InAsS3, neutral S vacancy (VS) (next to 1 As and 2 In) in a sheet, 20-atom cell
functional: PBEsol+D3(BJ)
remark: doubtful
electron affinity: 4.6 eV

AsP (space group P21/m), freestanding sheet, 3 layers
functional: vdW-DF2
electron affinity: 4.4 eV